Calculated properties

diffusion of the pair of substitutional Sn and a vacancy on Si sites in bulk C54 TiSi2; r²SCAN (remark: not checked against measurements); E_m 0.79 eV
neutral aqueous hydrolysis of Ga(OH)F(H2O)–NHGa(OH)2(H2O) (a cluster mimicking GaN) at the Ga–N bond, hydrolysis in pure water, 3 additional explicit water molecules; LC-ωPBE-D3(BJ)/SMD//B3LYP-D4 (remark: this method missed its lab check; includes the metal's uptake of water; the metal may hold too few waters; forms with a further bridge, which can be much lower, were left out); Gibbs free energy of the reactant complex relative to the separated reactants at 25 °C -4.7 kJ/mol; Gibbs free energy of activation for Ga–N bond cleavage at 25 °C relative to the separated reactants 56.1 kJ/mol; G(product complex) − G(separated reactants) at 25 °C -16.8 kJ/mol
h-BN-like GaN with 8.33% In substitution on the cation sublattice, layers constrained to be planar, pinned to the wurtzite polymorph's (0001) surface mesh, biaxial in-plane strain of +1%, cation disorder from a single Ga44In4N48 SQS; r2SCAN+rVV10; effective coordination number of gallium 3.1; average first-shell bond length of Ga 1.862 Å; effective coordination number of indium 3.7; average first-shell bond length of In 2.080 Å; effective coordination number of nitrogen 3.0; average first-shell bond length of N 1.870 Å
bare hexagonal La2O3(0001), F atom (bonded to 3 La of the surface) of reacted ClF3 (split into ClF (on La) and 2 × F (on La)), coverage 0.83 per nm²; HSE06 ΔSCF on r2SCAN+rVV10 geometries (remark: not checked against measurements; other products may be lower; a little less sure, as it converged slowly); F 1s core-level shift vs. the mean of the 3 F atoms bonded to Cl in gas-phase ClF3 -5.08 eV
N diffusion along the coincidence interface of Mo(110) with Ti(0001), matched at 15:14 surface cells, rotated by 0.4°, Ti strained by 1.4% and -0.6%; r²SCAN (remark: this method missed its lab check; an idealized interface; may depend on the cell's width; some host atoms leave their sites in the lowest form; the defect probably lies lower away from the interface; a lower structure of the clean boundary exists); E(N_i) − E(most stable N state there) 0.00 eV
Bi3SbTe6 (R-3m), interstitial B, an ordered alloy; r2SCAN+rVV10; boron Bader net charge at a total defect charge of +3 -0.06 e; boron Bader net charge at a total defect charge of +1 -0.09 e
interstitial O atom near the interface of HfO2 with GaN(0001), 1.0 Å into the amorphous HfO2 from interface 1, the Ga face, (0001), of GaN against HfO2, bonded to 2 Ga + 1 N at charge +2, bonded to 1 Ga + 2 Hf at charge -2, Fermi level at the VBM of GaN, against O2 molecules; HISS (remark: one site in one model; the defect moves or rebonds away from this site; not checked against measurements); defect formation energy in charge state 0 0.56 eV
hexagonal molybdenum phosphide (P-6m2), gold interstitial (Au_i); RPBE on r2SCAN geometries (remark: not checked against measurements; it pushes an atom of P off its site); heat of solution of Au from bulk gold 6.89 eV
bare wurtzite ZnO(10-10), ordered monolayer of the alcohol C18H38O (R-OH → RO* + H*, R = octadecyl, H* on a surface anion), areal density 2.98 nm⁻², 1-molecule supercell; r2SCAN+rVV10 on rev-vdW-DF2 geometries (remark: not checked against measurements); energy change per molecule on reaction of the gas with the uncoated surface (negative if energy is released) -2.94 eV
cubic yttrium oxide, tin substituting for yttrium (SnY), Y site in a shell of 6 O, mean radius 2.28 Å, charge states +1 and 0 with net moments of 0 μB and 1 μB respectively; r²SCAN (remark: one charge is never the lowest (negative U); the host also self-traps holes; such barriers missed their lab check, and real ones can be far lower); classical h⁺ capture barrier (CCD curve crossing, q_initial = 0) 0.94 eV
corundum (alumina), yttrium–vacancy defect pair (YAl–VAl), charge 0, spin 1/2, about C1 symmetry, nucleus: Al with 6 O at 1.86 to 1.94 Å, 1.89 Å from the atom with the most spin; PBEsol on HSE06 geometries (remark: a lower, rearranged state exists; the isotropic part lacks core polarization); ²⁷Al Fermi contact coupling A_iso -15.1 MHz; ²⁷Al anisotropic hyperfine constant b (A∥ = a + 2b) 0.75 MHz
reactant complex of the gas-phase ligand exchange Cu(dmap)2 + SiH2Cl2 → CuH(dmap) + SiHCl2OCH(CH2N(CH3)2)(CH3), doublet; dmap: 1-dimethylamino-2-propoxide; ωB97M-V//ωB97X-D3(BJ) (remark: not checked against measurements); enthalpy relative to the separated reactants at 298 K -68.8 kJ/mol
interstitial hydrogen close to the interface of o-HfO2(100) with amorphous Al2O3, depth of 0.2 Å in amorphous Al2O3 from interface 1, 1 O neighbor(s) in charge state +1, 2 Al neighbor(s) in charge state -1; HSE (remark: one site in one model; the H stays a proton, with its electrons on the stack's own atoms; its depth differs with its charge; this method missed its lab check); U_eff (q = 0) -2.79 eV
gaseous SiEt(NMe2)3, name: tris(dimethylamino)(ethyl)silane; G0W0@ωB97X-D3(BJ)//ωB97X-D3(BJ); ionization energy of occupied level 7, counted from the highest, degenerate levels grouped 12.3 eV; ionization energy of occupied level 8, counted from the highest, degenerate levels grouped 12.7 eV; ionization energy of occupied level 9, counted from the highest, degenerate levels grouped 13.0 eV; ionization energy of occupied level 10, counted from the highest, degenerate levels grouped 13.6 eV; ionization energy of occupied level 11, counted from the highest, degenerate levels grouped 14.4 eV; ionization energy of occupied level 12, counted from the highest, degenerate levels grouped 14.6 eV
a single Ga adatom on bare TiN(111), ending in Ti; rev-vdW-DF2 (remark: the same calculation in r2SCAN+rVV10 missed its lab check on barriers; the program warned about an electronic state); activation energy for adatom hopping along the easiest direction 0.210 eV
MoO(CH2CHCH2)(ads) → Mo(CH2CHCH2)(ads) + O(ads) on the Mo(111) surface; r2SCAN+rVV10//rev-vdW-DF2 (remark: the same calculation in rev-vdW-DF2 missed its lab check); intrinsic activation energy of the surface step, from the adsorbed reactant 0.83 eV
β-silicon nitride, carbon–silicon defect pair (CN–SiN), charge +1, spin 1/2, on the N site with 3 Si at a mean 1.73 Å and the N site with 3 Si at a mean 1.73 Å, about C1 symmetry, nucleus: Si with 3 N at 1.70 to 1.72 Å and 1 Si at 2.21 Å, 2.21 Å from the atom with the most spin; HSE (remark: this charge is never the stable one); integrated spin magnetization in the atom's Voronoi volume 0.036 electrons; s contribution to the site's PAW-sphere spin magnetisation 0.003 electrons; p-orbital spin population in the atom's PAW sphere 0.013 electrons; d-orbital spin population in the atom's PAW sphere 0.005 electrons
cubic hafnium nitride (Fm-3m), Zr substituting for Hf at the cation-centred (111) coherent twin boundary; PBEsol on r2SCAN geometries (remark: not checked against measurements; the reference site may not be converged); segregation energy at the site closest to the fault plane (negative = bound) -0.039 eV
HfZrO4 (Pc), W on Hf's site next to interstitial O, polar orthorhombic phase, Hf and Zr in alternate (001) planes, charge -2, spin 1, about C1 symmetry, nucleus: Zr with 8 O at 2.06 to 2.87 Å, 3.51 Å from the atom with the most spin; HSE; integrated spin magnetization in the atom's Voronoi volume 0.004 electrons; s contribution to the site's PAW-sphere spin magnetisation 0.002 electrons; d-orbital spin population in the atom's PAW sphere 0.003 electrons
gallium nitride, scandium–nitrogen defect pair (Sc_Ga–N_i), charge 0, spin 1/2, about C1 symmetry, nucleus: Sc with 5 N at 2.01 to 2.16 Å, part of the defect, 2.01 Å from the atom with the most spin; HSE (remark: not checked against measurements); scandium-45 quadrupole coupling constant (QCC) 23.1 MHz; asymmetry parameter η 0.78
monoclinic boron carbide (Cm), bismuth substituting for carbon (BiC), Wyckoff 2a site, 6-fold coordinated by B, mean neighbour distance 1.74 Å; HSE; closest bismuth–boron distance, charge state +1 1.96 Å; magnitude of the Bi displacement from its lattice site for defect charge +1 0.37 Å; closest bismuth–boron distance, charge state -1 2.01 Å; magnitude of the Bi displacement from its lattice site for defect charge -1 0.44 Å
monolayer PtSSe on monolayer ZrS2, S-Pt-Se from the bottom, in AbC CbA stacking, registry given bottom first, anions in caps, strained to a shared lattice constant a; DFT-LDA (remark: not checked against measurements); E − E(AbC AcB) 73.71 meV per unit cell; vertical distance between the nearest atomic planes of adjacent layers 3.388 Å; potential step (top vacuum minus bottom vacuum) 926.9 mV
tetragonal Ru2Al3 (I4/mmm), vacancy-mediated migration of zirconium, on the Al sublattice, in a pair with one Al vacancy; PBEsol on r2SCAN geometries (remark: not checked against measurements; a lower, disordered structure isn't counted; an upper bound; activation energies built on it missed their lab check); E_m in the (001) plane 1.34 eV; upper limit on the migration energy for diffusion in all three dimensions 3.80 eV; peak energy of the highest impurity–vacancy exchange step, measured from the most strongly bound impurity–vacancy pair 0.71 eV
3C-SiC crystal (F-43m) with 1.5×10²¹ manganese atoms per cubic centimeter incorporated on 3.12% of its carbon sites, periodic array of neutral dopants, undoped r2SCAN lattice, site symmetry m, no SOC; LAK on r2SCAN geometries (remark: not checked against measurements; another form is close in energy, and other methods may prefer it; one dopant per cell can't show mixed charge states); no. of free carriers per dopant (host conduction or valence band) 0.00